DFT results

We ran r²SCAN+U on Mn2FeReO6 (space group P21/c) and found that its elastic stiffness constant C44 is 57.5 GPa, its elastic stiffness constant C55 is 57.8 GPa, its elastic stiffness constant C66 is 66.7 GPa, its elastic stiffness constant C15 is -8.9 GPa, its elastic stiffness constant C25 is -13.8 GPa and its elastic stiffness constant C35 is 10.9 GPa.
We ran r2SCAN on La₂Al₃ (space group Fdd2) and found that its occupation n_5d per La atom is 2.2, its EF-referenced center of mass of the occupied La 5d partial DOS is -1.56 eV, its occupation n_4f per La atom is 0.1, its EF-referenced center of mass of the occupied La 4f partial DOS is -1.09 eV, its occupation n_3p per Al atom is 2.1 and its EF-referenced center of mass of the occupied Al 3p partial DOS is -2.15 eV.
We ran r²SCAN+U on Cs₂CuAuF₈ (space group Immm) and found that its occupation n_2p per F atom is 5.6 and its occupied F 2p band center relative to the valence band maximum is -2.28 eV.
We ran r²SCAN+U on RbNiSbF6 (space group P3) and found that its Curie–Weiss θ is -0.85 K.
We ran r2SCAN on Sc₄HfAl₂ (space group R-3m) and found that its D(EF) is 0.87 per eV per atom.
When ordered Zr₀.₇₅Ti₀.₂₅Te (space group Pmn2₁) is calculated with r2SCAN, the occupation n_5p per Te atom is 4.4 and the EF-referenced center of mass of the occupied Te 5p partial DOS is -4.24 eV.
When MgIrAl₂ (space group Cmcm) is calculated with r2SCAN, the Ir 5d projected DOS at the Fermi level (states/eV per Ir atom) is 0.34 and the Al 3p projected DOS at the Fermi level (states/eV per Al atom) is 0.41.
When C₈H₆BrNS₂ (space group P2₁) is calculated with r²SCAN+SOC, the spin splitting of the valence band is 6 meV and the conduction-band spin splitting is 2 meV.
When C12H16Cl4CuN2 (space group C2/c) is calculated with r²SCAN+rVV10, the heat of formation is -0.25 eV atom⁻¹.
We ran r2SCAN on creedite (Ca₃Al₂(SO₄)(OH)₂F₈·2H₂O) and found that its E_hull is 0.0 meV per atom, its cohesive energy is 4.85 eV atom⁻¹ and its crystallographic density Dx is 2.75 g cm⁻³. As measured, Ca3Al2(SO4)(OH)2F8·2H2O (C2/c) has a density of 2.738 g/cm³ (creedite, single crystal, calculated from X-ray cell).
We ran r²SCAN+rVV10 on KBa₂O (space group Cmme) and found that its Ba–O nearest-neighbor distance is 2.49 angstrom and its shortest K–K distance is 4.54 angstrom.
We ran r2SCAN on Sc₂PdGa₉ (space group P4/mmm) and found that its optical absorption per unit volume of a small spherical particle in water between 400 and 700 nm is 9.6 μm²/μm³ and its optical absorption per unit volume of a small spherical particle in water between 700 and 1350 nm is 2.7 μm²/μm³.